DFT results

According to HSEsol, the neutral nitrogen interstitial in Fe<sub>10</sub>ZrSi<sub>2</sub> [No. 12] (periodic cell with 26 atoms) has a density of electronic states g(E) within roughly 0.4 eV on either side of the Fermi level of 0.366 states/eV per atom, a spin polarization near the Fermi level of -21.48 %, a total magnetic moment per cell of 52.79 μB and a largest on-site spin moment of 3.087 μB.
At the PET-OMat-S (machine-learned potential) level, AuPd<sub>6</sub>Sb<sub>2</sub> [No. 12] shows a VRH shear modulus G of 18.74 GPa, an E<sub>VRH</sub> of 52.72 GPa, a Poisson's ratio (Voigt–Reuss–Hill average) of 0.407, a v<sub>L</sub> (polycrystal) of 3.202 km s⁻¹, a polycrystalline transverse sound velocity of 1.268 km s⁻¹ and a Debye temperature from elastic constants of 166.1 K.